r2SCAN run on hexagonal CsBa₁₁Th₄Au₂₄Zn₈ (space group No. 183) finished: enthalpy of formation = -0.68 eV atom⁻¹
r2SCAN+rVV10 run on hexagonal Ba₅Ru₂O₉I₂ (space group No. 186) finished: enthalpy of formation = -2.29 eV atom⁻¹
r2SCAN run on trigonal CdAl₄B₇ (space group No. 164) finished: enthalpy of formation = -0.01 eV atom⁻¹
r2SCAN+rVV10 run on monoclinic CsSc₁₂In₁₁Ta₄Se₃₆ (space group No. 12) finished: enthalpy of formation = -1.23 eV atom⁻¹
r2SCAN+rVV10 run on Sn2SbTe (space group R3m) finished: enthalpy of formation = -0.10 eV atom⁻¹
r2SCAN run on triclinic Cu₂Mo₄O₁₃ (space group No. 2), spin-restricted finished: enthalpy of formation = -1.81 eV atom⁻¹
r2SCAN+rVV10 run on orthorhombic CsC₄ (space group No. 51) finished: enthalpy of formation = 0.02 eV atom⁻¹
r2SCANh run on tetragonal CaPdO₂ (space group No. 141) finished: enthalpy of formation = -1.93 eV atom⁻¹